First-principles data

r2SCAN meta-GGA gives a Sb-for-Ge substitution (site 4 of 5) in PbGe₇ (No. 25) (substituted fraction x = 1/28) a near-Fermi-level density of states (DOS, window half-width ≈ 0.4 eV) of 0.132 states/eV per atom.
MACE-MPA-0 (machine-learned potential) predicts that a neutral vacant O site (site 2 of 4) in BST50 (No. 38) (30-atom supercell, referenced to the pure elements) has a defect formation enthalpy ΔHf of 5.11 eV.
r2SCAN meta-GGA gives the (001) surface of Ta2NbSi6 (C222) (6.6 Å film) a near-Fermi-level density of states (DOS, window half-width ≈ 0.2 eV) of 0.798 states/eV per atom.
BLYP predicts that SnP (P-3m1) has a near-Fermi-level density of states (DOS, window half-width ≈ 0.2 eV) of 0.119 states/eV per atom.